First-principles data

compound  symmetry  case  theory  result  measured
InVCl3  R-3  -  r²SCAN+rVV10  density 3.42 g/cm3; energy relative to competing phases 46 meV atom⁻¹; cohesive energy 3.72 eV per atom  -
YNiSb  F-43m  -  r²SCAN+rVV10  density 7.13 g/cm3; energy relative to competing phases -60 meV atom⁻¹; cohesive energy 5.01 eV per atom  -
MnNb2Te6  C2/m  -  r²SCAN+rVV10  density 6.96 g/cm3; energy relative to competing phases 28 meV atom⁻¹; cohesive energy 4.04 eV per atom; Fermi-level density of states 0.42 per eV per atom  -
Ag  Fm-3m  -  r²SCAN+rVV10  density 10.58 g/cm3; energy relative to competing phases 2 meV atom⁻¹; cohesive energy 3.17 eV per atom; Fermi-level density of states 0.25 per eV per atom  density = 10.5 g/cm³ (pure), cohesive energy = 2.95 eV per atom (0 K)
Pr2PtZn  P21/m  -  r2SCAN  density 8.86 g/cm3; energy relative to competing phases 1 meV atom⁻¹; Fermi-level density of states 0.74 per eV per atom  -
Ti3Mo2Si3  Amm2  -  r2SCAN  density 5.91 g/cm3; energy relative to competing phases 93 meV atom⁻¹; cohesive energy 5.53 eV per atom; Fermi-level density of states 0.58 per eV per atom  -
NaLiBi  P-62m  -  r²SCAN+rVV10  density 5.38 g/cm3; energy relative to competing phases 35 meV atom⁻¹; cohesive energy 2.26 eV per atom; Fermi-level density of states 0.35 per eV per atom  -
Cu2GaAlO4  P2/m  -  r2SCAN  density 5.75 g/cm3; energy relative to competing phases 8 meV atom⁻¹; cohesive energy 5.09 eV per atom  -
TcAl15C8  P3m1  -  r2SCAN  density 3.17 g/cm3; energy relative to competing phases 306 meV atom⁻¹; cohesive energy 5.00 eV per atom; Fermi-level density of states 0.18 per eV per atom  -
Y2GaC  P63/mmc  -  r2SCAN  density 5.01 g/cm3; cohesive energy 5.12 eV per atom; Fermi-level density of states 0.845 per eV per atom  -
Rb2GeTeO6  Imma  -  r2SCAN  density 5.56 g/cm3; energy relative to competing phases 174 meV atom⁻¹; cohesive energy 3.93 eV per atom  -
MgCdSn2As4  I-4  -  r2SCAN  density 5.00 g/cm3; energy relative to competing phases 0 meV atom⁻¹; cohesive energy 2.91 eV per atom  -
CaMgFe2Ti2(PO4)6  R3  -  r²SCAN+U  density 3.12 g/cm3; energy relative to competing phases 13 meV atom⁻¹  -
ZnO  F-43m  -  r2SCAN  density 5.70 g/cm3; energy relative to competing phases 9 meV atom⁻¹; cohesive energy 3.76 eV per atom  ZnO (P63mc): cohesive energy = 3.78 eV per atom (printed per chemical bond, four bonds per atom pair); ZnO (phase not stated): density = 5.68 g/cm³ (single crystal, hexagonal, class 6mm)
Mg2Si2AsP3  C2  -  r²SCAN+rVV10  density 2.66 g/cm3; energy relative to competing phases 2 meV atom⁻¹; cohesive energy 3.86 eV per atom  -
CaSnSe2  R-3m  -  r²SCAN+rVV10  density 4.91 g/cm3; energy relative to competing phases 73 meV atom⁻¹; cohesive energy 4.11 eV per atom  -
UZrC2  R-3m  -  LDA  density 10.89 g/cm3; energy relative to competing phases 39 meV atom⁻¹; Fermi-level density of states 0.67 per eV per atom  -
ZrTi3In2N2  P3m1  -  r2SCAN  density 6.76 g/cm3; energy relative to competing phases 20 meV atom⁻¹; cohesive energy 5.46 eV per atom; Fermi-level density of states 0.45 per eV per atom  -
K2Pt2Ge  C2/c  non-spin-polarized  optB86b-vdW  density 7.41 g/cm3; Fermi-level density of states 0.272 per eV per atom  -
ScCo2GeC  Cmcm  -  r2SCAN  density 6.59 g/cm3; energy relative to competing phases 20 meV atom⁻¹; cohesive energy 5.39 eV per atom; Fermi-level density of states 0.32 per eV per atom  -
Sc12Ni6Al  Im-3  -  r²SCAN+rVV10  density 4.25 g/cm3; energy relative to competing phases 24 meV atom⁻¹; cohesive energy 4.76 eV per atom; Fermi-level density of states 0.89 per eV per atom  -
Hg8Cd23OsTe32  P222  -  r²SCAN+rVV10  density 6.39 g/cm3; energy relative to competing phases 56 meV atom⁻¹; cohesive energy 2.32 eV per atom; Fermi-level density of states 0.00 per eV per atom  -
Na4P2S6  C2/m  -  r2SCAN  density 2.13 g/cm3; energy relative to competing phases -51 meV atom⁻¹; cohesive energy 3.41 eV per atom  -
Zr2CuSi2  C2/m  -  r²SCAN+rVV10  density 6.18 g/cm3; energy relative to competing phases 7 meV atom⁻¹; cohesive energy 5.98 eV per atom; Fermi-level density of states 0.42 per eV per atom  -